Calculated properties

- Co(acac)3 adsorbed on Al/Co-terminated CoAl(110), acac: acetylacetonate: rev-vdW-DF2 (remark: this method missed its lab check on binding energies) Gibbs adsorption energy within the harmonic approximation at 200 °C and 10 Pa -0.51 eV, Gibbs adsorption energy within the harmonic approximation at 300 °C and 10 Pa -0.12 eV, Gibbs adsorption energy within the harmonic approximation at 400 °C and 10 Pa 0.26 eV
- CH₃CHCH₂ adsorbate on the Al/Sc-terminated Al₃Sc(111) facet: r2SCAN+rVV10//rev-vdW-DF2 (remark: the same calculation in rev-vdW-DF2 missed its lab check on binding energies) Gibbs adsorption energy within the harmonic approximation at 200 °C and 10 Pa 0.31 eV, Gibbs adsorption energy within the harmonic approximation at 300 °C and 10 Pa 0.58 eV, Gibbs adsorption energy within the harmonic approximation at 400 °C and 10 Pa 0.85 eV